With PBEsol, we obtain for Ti3SeS2 [Cm] a volume per atom of 15 A^3/atom.